At the r2SCAN+rVV10 level, WSrBa$_{2}$O$_{6}$ [#148] shows a mass density of 6.80 g/cm3, an E$_{compound}$ − E$_{competing}$ phases of -33 meV atom⁻¹ and an atomisation energy per atom of 6.23 eV per atom.
At the DFT (r2SCAN) level, RuMn$_{3}$Y$_{2}$ [#194] shows a V/N of 19 Å³/atom.